{"formula": "amorphous Al₂O₃ with 7.2×10¹⁴ OH/cm²", "case": "reaction PhPO3H2 → PC6H6O3* + H* (PhPO3H2 = phenylphosphonic acid), slab cell with a surface area of 1.11 nm²", "xc": "r2SCAN+rVV10", "remark": "one patch of a glass that a learned potential made; the slab has a lower form", "d(H–O) of the new bond in the product [Å]": 1.03}